Calculated properties

Calculations on the 119Sn Mössbauer spectrum of Ru2 Sn1 Zr1 [P4/mmm, #123] with r2SCAN yield a tin isomer shift referenced to SnO2 or CaSnO3 of 1.20 mm/s, a Mössbauer quadrupole splitting of tin of -0.79 mm/s, an electric field gradient Vzz at Sn of 9.54 ×10²¹ V/m² and an electric field gradient asymmetry η at the tin nucleus of 0.00. With r2SCAN, we obtain for the 119Sn Mössbauer spectrum of In2 Pd9 Sn1 [P4/mmm, #123] a tin isomer shift referenced to SnO2 or CaSnO3 of 1.66 mm/s, a Mössbauer quadrupole splitting of tin of 0.06 mm/s, an electric field gradient Vzz at Sn of -0.69 ×10²¹ V/m² and an electric field gradient asymmetry η at the tin nucleus of 0.00. With r2SCAN, we obtain for the 119Sn Mössbauer spectrum of Mn2 Pd6 Sn1 [P-1, #2] a tin isomer shift referenced to SnO2 or CaSnO3 of 1.44 mm/s, a Mössbauer quadrupole splitting of tin of 0.34 mm/s, an electric field gradient Vzz at Sn of -3.94 ×10²¹ V/m² and an electric field gradient asymmetry η at the tin nucleus of 0.54. With r2SCAN+rVV10, we obtain for the 119Sn Mössbauer spectrum of Se2 Sn1 Te3 Y6 [C2/m, #12] a tin isomer shift referenced to SnO2 or CaSnO3 of 1.85 mm/s and a Mössbauer quadrupole splitting of tin of -0.06 mm/s. Calculations on the 119Sn Mössbauer spectrum of Ge2 Pd1 Sn3 Y3 [P-62m, #189] with r2SCAN yield a tin isomer shift referenced to SnO2 or CaSnO3 of 2.12 mm/s, a Mössbauer quadrupole splitting of tin of 1.08 mm/s, an electric field gradient Vzz at Sn of -12.7 ×10²¹ V/m² and an electric field gradient asymmetry η at the tin nucleus of 0.36. Calculations on the 119Sn Mössbauer spectrum of Hg1 Se1 Sn1 [Cmcm, #63] with r2SCAN+rVV10 yield a tin isomer shift referenced to SnO2 or CaSnO3 of 3.23 mm/s, a Mössbauer quadrupole splitting of tin of -1.24 mm/s, an electric field gradient Vzz at Sn of 14.1 ×10²¹ V/m² and an electric field gradient asymmetry η at the tin nucleus of 0.60. With r2SCAN, we obtain for the 119Sn Mössbauer spectrum of ordered RhSn0.5Si0.5 [Pmmn, #59] a tin isomer shift referenced to SnO2 or CaSnO3 of 1.82 mm/s, a Mössbauer quadrupole splitting of tin of 1.00 mm/s, an electric field gradient Vzz at Sn of -10.9 ×10²¹ V/m² and an electric field gradient asymmetry η at the tin nucleus of 0.82. Calculations on the 119Sn Mössbauer spectrum of Bi3SnO7 [C2221] with r2SCAN yield a tin isomer shift referenced to SnO2 or CaSnO3 of 0.15 mm/s, a Mössbauer quadrupole splitting of tin of -0.29 mm/s, an electric field gradient Vzz at Sn of 3.20 ×10²¹ V/m² and an electric field gradient asymmetry η at the tin nucleus of 0.83. Calculations on the 119Sn Mössbauer spectrum of Ac2SnAt2 [R-3m] with r2SCAN+rVV10 yield a tin isomer shift referenced to SnO2 or CaSnO3 of 1.88 mm/s, a Mössbauer quadrupole splitting of tin of -0.06 mm/s, an electric field gradient Vzz at Sn of 0.75 ×10²¹ V/m² and an electric field gradient asymmetry η at the tin nucleus of 0.00. With r2SCAN, we obtain for the 119Sn Mössbauer spectrum of La2Rh4SnP3 [P-4m2] a tin isomer shift referenced to SnO2 or CaSnO3 of 1.89 mm/s, a Mössbauer quadrupole splitting of tin of 1.81 mm/s, an electric field gradient Vzz at Sn of -21.8 ×10²¹ V/m² and an electric field gradient asymmetry η at the tin nucleus of 0.00. Calculations on the 119Sn Mössbauer spectrum of O24 P6 Sn1 W3 [P1, #1] with r2SCAN yield a tin isomer shift referenced to SnO2 or CaSnO3 of -0.34 mm/s, a Mössbauer quadrupole splitting of tin of -0.12 mm/s, an electric field gradient Vzz at Sn of 1.44 ×10²¹ V/m² and an electric field gradient asymmetry η at the tin nucleus of 0.07. Calculations on the 119Sn Mössbauer spectrum of La1 Sn1 Zn1 [P63/mmc, #194] with r2SCAN yield a tin isomer shift referenced to SnO2 or CaSnO3 of 1.76 mm/s, a Mössbauer quadrupole splitting of tin of 0.57 mm/s, an electric field gradient Vzz at Sn of -6.83 ×10²¹ V/m² and an electric field gradient asymmetry η at the tin nucleus of 0.00. Calculations on the 119Sn Mössbauer spectrum of Ba1 Na2 Sn1 Te4 [I-42m, #121] with r2SCAN+rVV10 yield a tin isomer shift referenced to SnO2 or CaSnO3 of 1.80 mm/s, a Mössbauer quadrupole splitting of tin of -0.13 mm/s, an electric field gradient Vzz at Sn of 1.54 ×10²¹ V/m² and an electric field gradient asymmetry η at the tin nucleus of 0.00. With r2SCAN, we obtain for the 119Sn Mössbauer spectrum of Ba1 Ge1 Ni1 Sn2 [I4mm, #107] a tin isomer shift referenced to SnO2 or CaSnO3 of 2.20 mm/s, a Mössbauer quadrupole splitting of tin of -1.69 mm/s, an electric field gradient Vzz at Sn of 20.3 ×10²¹ V/m² and an electric field gradient asymmetry η at the tin nucleus of 0.02. With r2SCAN+rVV10, we obtain for the 119Sn Mössbauer spectrum of Au3 Bi3 Sn2 [Cmcm, #63] a tin isomer shift referenced to SnO2 or CaSnO3 of 2.52 mm/s, a Mössbauer quadrupole splitting of tin of 0.73 mm/s, an electric field gradient Vzz at Sn of -8.19 ×10²¹ V/m² and an electric field gradient asymmetry η at the tin nucleus of 0.70. With r2SCAN, we obtain for the 119Sn Mössbauer spectrum of Cs2 F10 H4 Sn1 [P21/c, #14] a tin isomer shift referenced to SnO2 or CaSnO3 of -0.26 mm/s, a Mössbauer quadrupole splitting of tin of 0.43 mm/s, an electric field gradient Vzz at Sn of -5.12 ×10²¹ V/m² and an electric field gradient asymmetry η at the tin nucleus of 0.21. With r2SCAN, we obtain for the 119Sn Mössbauer spectrum of In2 Mg1 Sn2 [P4/mbm, #127] a tin isomer shift referenced to SnO2 or CaSnO3 of 2.46 mm/s, a Mössbauer quadrupole splitting of tin of 0.78 mm/s, an electric field gradient Vzz at Sn of -9.27 ×10²¹ V/m² and an electric field gradient asymmetry η at the tin nucleus of 0.26. Calculations on the 119Sn Mössbauer spectrum of CeZnSn [P63/mmc] with r2SCAN yield a tin isomer shift referenced to SnO2 or CaSnO3 of 1.76 mm/s and an electric field gradient asymmetry η at the tin nucleus of 0.00. Calculations on the 119Sn Mössbauer spectrum of Ge4 Sn2 V6 Y1 [P6/mmm, #191] with r2SCAN yield a tin isomer shift referenced to SnO2 or CaSnO3 of 1.74 mm/s, a Mössbauer quadrupole splitting of tin of -0.37 mm/s, an electric field gradient Vzz at Sn of 4.48 ×10²¹ V/m² and an electric field gradient asymmetry η at the tin nucleus of 0.00. With r2SCAN, we obtain for the 119Sn Mössbauer spectrum of H2 La1 Pt1 Sn1 [P63/mmc, #194] a tin isomer shift referenced to SnO2 or CaSnO3 of 1.77 mm/s, a Mössbauer quadrupole splitting of tin of -1.08 mm/s, an electric field gradient Vzz at Sn of 13.0 ×10²¹ V/m² and an electric field gradient asymmetry η at the tin nucleus of 0.00. Calculations on the 119Sn Mössbauer spectrum of Ag3 Ba2 Sn1 [Fmmm, #69] with r2SCAN yield a tin isomer shift referenced to SnO2 or CaSnO3 of 1.99 mm/s, a Mössbauer quadrupole splitting of tin of 0.84 mm/s, an electric field gradient Vzz at Sn of -9.77 ×10²¹ V/m² and an electric field gradient asymmetry η at the tin nucleus of 0.48. Calculations on the 119Sn Mössbauer spectrum of Ag4ZnSn [P4/mmm] with r2SCAN yield a tin isomer shift referenced to SnO2 or CaSnO3 of 2.52 mm/s and a Mössbauer quadrupole splitting of tin of -0.05 mm/s. With r2SCAN+rVV10, we obtain for the 119Sn Mössbauer spectrum of SnCl4·5H2O [C2/c, #15] a tin isomer shift referenced to SnO2 or CaSnO3 of 0.42 mm/s, a Mössbauer quadrupole splitting of tin of 0.22 mm/s, an electric field gradient Vzz at Sn of -2.61 ×10²¹ V/m² and an electric field gradient asymmetry η at the tin nucleus of 0.29. With r2SCAN, we obtain for the 119Sn Mössbauer spectrum of Au1 Cu1 Sn2 Sr1 [I-4m2, #119] a tin isomer shift referenced to SnO2 or CaSnO3 of 1.88 mm/s, a Mössbauer quadrupole splitting of tin of -0.74 mm/s, an electric field gradient Vzz at Sn of 8.64 ×10²¹ V/m² and an electric field gradient asymmetry η at the tin nucleus of 0.42.